First-principles data

crystal  symmetry  method  result
BaSrMgWO6  F-43m  DFT-r2SCAN  electron occupation of the 5p subshell per barium atom 5.9; Ba 5p-band center vs. VBM (occupied states) -10.13 eV; electron occupation of the 5d subshell per tungsten atom 3.1; W 5d-band center vs. VBM (occupied states) -4.09 eV; electron occupation of the 2p subshell per oxygen atom 5.1; O 2p-band center vs. VBM (occupied states) -2.08 eV
Ca2Zn5Sn  Cmcm  DFT-r2SCAN  electron occupation of the 3d subshell per zinc atom 10; Zn 3d-band center vs. EF (occupied states) -7.40 eV; electron occupation of the 5s subshell per tin atom 1.7; Sn 5s-band center vs. EF (occupied states) -7.32 eV; electron occupation of the 5p subshell per tin atom 4.1; Sn 5p-band center vs. EF (occupied states) -2.02 eV
SbTe  P-3m1  r²SCAN+rVV10  electron occupation of the 5s subshell per antimony atom 1.9; Sb 5s-band center vs. EF (occupied states) -9.40 eV; electron occupation of the 5p subshell per antimony atom 2.9; Sb 5p-band center vs. EF (occupied states) -3.95 eV; electron occupation of the 5s subshell per tellurium atom 1.9; Te 5s-band center vs. EF (occupied states) -11.70 eV
Ba2Ag4SnSb3  P-4m2  r²SCAN+rVV10  electron occupation of the 5p subshell per tin atom 3.0; Sn 5p-band center vs. EF (occupied states) -2.66 eV; electron occupation of the 5s subshell per antimony atom 1.7; Sb 5s-band center vs. EF (occupied states) -9.31 eV; electron occupation of the 5p subshell per antimony atom 4.2; Sb 5p-band center vs. EF (occupied states) -2.52 eV
Ba2Sb2As  Immm  r²SCAN+rVV10  electron occupation of the 4s subshell per arsenic atom 1.9; As 4s-band center vs. EF (occupied states) -10.27 eV; electron occupation of the 4p subshell per arsenic atom 3.8; As 4p-band center vs. EF (occupied states) -2.33 eV
LiYO2  Pnma  DFT-r2SCAN  electron occupation of the 4d subshell per yttrium atom 1.2; Y 4d-band center vs. VBM (occupied states) -1.81 eV; electron occupation of the 2p subshell per oxygen atom 5.1; O 2p-band center vs. VBM (occupied states) -1.21 eV
Mg2Fe3P  R-3m  DFT-r2SCAN  electron occupation of the 3d subshell per iron atom 6.9; Fe 3d-band center vs. EF (occupied states) -2.48 eV; electron occupation of the 3p subshell per phosphorus atom 4.1; P 3p-band center vs. EF (occupied states) -5.16 eV
TbCuPb  P63mc  DFT-r2SCAN  electron occupation of the 6p subshell per lead atom 3.2; Pb 6p-band center vs. EF (occupied states) -2.68 eV
Tl2SeOF4  Cmcm  r²SCAN+rVV10  electron occupation of the 6s subshell per thallium atom 1.9; Tl 6s-band center vs. VBM (occupied states) -2.10 eV; electron occupation of the 6p subshell per thallium atom 0.5; Tl 6p-band center vs. VBM (occupied states) -3.50 eV; electron occupation of the 4p subshell per selenium atom 2.0; Se 4p-band center vs. VBM (occupied states) -5.40 eV
BaZrWO6  P-31c  DFT-r2SCAN  electron occupation of the 5p subshell per barium atom 5.9; Ba 5p-band center vs. VBM (occupied states) -10.08 eV; electron occupation of the 4d subshell per zirconium atom 1.7; Zr 4d-band center vs. VBM (occupied states) -3.00 eV; electron occupation of the 5d subshell per tungsten atom 3.0; W 5d-band center vs. VBM (occupied states) -4.09 eV
Mg2Rh5GaSi2  P4/mbm  DFT-r2SCAN  electron occupation of the 3p subshell per silicon atom 2.8; Si 3p-band center vs. EF (occupied states) -4.88 eV
C4H10Cu2I2N2  C2/c  r²SCAN+rVV10  electron occupation of the 2p subshell per nitrogen atom 3.6; N 2p-band center vs. VBM (occupied states) -6.31 eV; electron occupation of the 1s subshell per hydrogen atom 0.6; H 1s-band center vs. VBM (occupied states) -6.56 eV; electron occupation of the 3d subshell per copper atom 9.8; Cu 3d-band center vs. VBM (occupied states) -1.41 eV